DFT results

## Al₂In₂BAs₅ [#160], Pb at the In position (site 2 of 2), 1 of 8 replaced
mBEEF results
computed occupied-unoccupied gap: 0.000 eV

## ordered PbS₀.₂₅Se₀.₇₅ [#25], neutral interstitial Se, supercell size: 32 atoms
r2SCAN+rVV10+SOC results
computed occupied-unoccupied gap: 0.044 eV

## Ge₅Si [#2], Al at the Ge position (site 5 of 5), 1 of 20 replaced
DFT-PBEsol results
computed occupied-unoccupied gap: 0.000 eV

## NiTa2O6 [P42/mnm], Fe substituting for Ni, 1 in 4
HISS results
computed occupied-unoccupied gap: 2.941 eV
net μ_spin per cell: 10 Bohr magnetons
max. atomic spin moment ms: 3.592 Bohr magnetons

## Sb3Te2S [P-3m1]
HSE06+D3(BJ) results
computed occupied-unoccupied gap: 0.020 eV

## dolomite-type BaB₂SnO₆, vanadium at the Sn position, 1 of 4 replaced
HSEsol results
computed occupied-unoccupied gap: 2.973 eV
net μ_spin per cell: 1 Bohr magnetons
max. atomic spin moment ms: 0.986 Bohr magnetons

## alpha-Zn₃BPO₇, Fe at the Zn position (site 1 of 3), 1 of 12 replaced
DFT-HSE06 results
computed occupied-unoccupied gap: 3.251 eV
net μ_spin per cell: 4 Bohr magnetons
max. atomic spin moment ms: 3.560 Bohr magnetons

## L12 SnPd₃ [#221], Fe at the Pd position, 1 of 24 replaced
DFT-HSE06 results
remark: doubtful: the moment doesn't fit the electron count, so bands are partly filled on this k-mesh
computed occupied-unoccupied gap: 0.000 eV
net μ_spin per cell: 3.256 Bohr magnetons
max. atomic spin moment ms: 3.494 Bohr magnetons

## SnPb₂Se₃ [#10], S at the Se position (site 3 of 4), 1 of 12 replaced
HISS+SOC results
remark: doubtful: the cells may differ in a second way, such as a distortion that only some of them made, so their differences needn't come from the stated change
computed occupied-unoccupied gap: 0.147 eV

## Zn₃Mg₄O₇ [#139], Ag at the Zn position (site 2 of 2), 16.7% Ag doping
SCAN+rVV10 results
computed occupied-unoccupied gap: 0.000 eV

## HgGa₁₅P₈As₈ [#1]
r2SCAN+SOC results
computed occupied-unoccupied gap: 0.000 eV

## InSc₆YN₈ [#12], Si at the N position (next to 4 Sc and 2 Y), 1 of 16 replaced
DFT-HSE06 results
remark: doubtful: a missing or small moment may come from starting with too little spin, or none
computed occupied-unoccupied gap: 0.000 eV

## reidite (zirconium(IV) silicate), Ru at the Zr position, 1 of 4 replaced
DFT-PBEsol results
computed occupied-unoccupied gap: 0.000 eV

## Ag6SiSO8 [I41/amd], Se substituting for Ag (5-fold site), 1 in 12
HISS results
computed occupied-unoccupied gap: 1.613 eV
net μ_spin per cell: 1 Bohr magnetons
max. atomic spin moment ms: 0.286 Bohr magnetons

## ordered PbS₀.₆₂₅Se₀.₃₇₅ [#6], neutral antisite Pb on the S sublattice (site 1 of 5), supercell size: 32 atoms
DD-r2SCANH results
remark: doubtful: the moment doesn't fit the electron count, so bands are partly filled on this k-mesh
computed occupied-unoccupied gap: 0.000 eV
net μ_spin per cell: 1.75 Bohr magnetons
max. atomic spin moment ms: 0.448 Bohr magnetons

## CsNiC3N3S3 [P21/c], neutral N vacancy (site 2 of 3), 44-atom cell
BEEF-vdW results
computed occupied-unoccupied gap: 0.021 eV

## SnHgAg₂STe₃ [#8]
DFT-r2SCAN results
computed occupied-unoccupied gap: 0.112 eV

## La₃Sr₃Na₃O₂F₁₆ [#1], far configuration
HISS results
computed occupied-unoccupied gap: 4.849 eV
net μ_spin per cell: 2 Bohr magnetons
max. atomic spin moment ms: 0.920 Bohr magnetons

## skippenite (Bi₂Se₂Te) [#166], Cd at the Bi position, 1 of 14 replaced
HSE06+D3(BJ) results
computed occupied-unoccupied gap: 0.000 eV

## InAsS [#11], Ge at the In position, 1 of 8 replaced
DFT-HSE06 results
computed occupied-unoccupied gap: 0.000 eV

## half-Heusler PtTiGe, Rh at the Ge position, 1 of 8 replaced
DFT-PBEsol results
computed occupied-unoccupied gap: 0.000 eV

## K₅H₄F [#71], O at the F position, 1 of 5 replaced
DD-RSH-CAM results
computed occupied-unoccupied gap: 5.558 eV
net μ_spin per cell: 1 Bohr magnetons
max. atomic spin moment ms: 0.970 Bohr magnetons

## chalcopyrite ZnGeAs2 [I-42d], Ta substituting for Ge, 1 in 8
DFT-HSE06 results
computed occupied-unoccupied gap: 0.631 eV
net μ_spin per cell: 1 Bohr magnetons
max. atomic spin moment ms: 0.606 Bohr magnetons

## MgCu2SiS2Se2 [Fmm2], Ga substituting for Si, 1 in 4
DFT-HSE06 results
computed occupied-unoccupied gap: 0.000 eV

## ordered In₀.₈₇₅Ga₀.₁₂₅As₀.₁₂₅Sb₀.₈₇₅ [#1], neutral In vacancy (site 1 of 7), supercell size: 48 atoms
DFT-HSE06 results
computed occupied-unoccupied gap: 0.000 eV
max. atomic spin moment ms: 0.113 Bohr magnetons

## Ir3In7 [Im-3m], neutral Ir-on-In antisite (7-fold site), 40-atom cell
HSEsol results
remark: doubtful
computed occupied-unoccupied gap: 0.069 eV
net μ_spin per cell: 3.995 Bohr magnetons

## SnAgSb [#216], neutral Sb vacancy, supercell size: 24 atoms
r2SCAN+D3(BJ) results
computed occupied-unoccupied gap: 0.000 eV

## Al₂Ga₄PSb₅ [#156], Mg at the Ga position (site 4 of 4), 1 of 12 replaced
DFT (LDA) results
computed occupied-unoccupied gap: 0.000 eV

## PtSnO₄, neutral Sn vacancy in a sheet, supercell size: 36 atoms
DFT-HSE06 results
computed occupied-unoccupied gap: 1.303 eV

## ordered In₀.₇₅Al₀.₂₅P₀.₅Sb₀.₅ [#35]
DFT (LDA) results
computed occupied-unoccupied gap: 0.021 eV

## Sn₃Pb₄S₇ [#8], I at the S position (site 2 of 7), 1 of 21 replaced
rev-vdW-DF2 results
computed occupied-unoccupied gap: 0.000 eV

## ordered InTe₀.₂₅Se₀.₅S₀.₂₅ [#6], neutral antisite In on the Te sublattice (site 1 of 2), supercell size: 32 atoms
DFT (LDA) results
computed occupied-unoccupied gap: 0.000 eV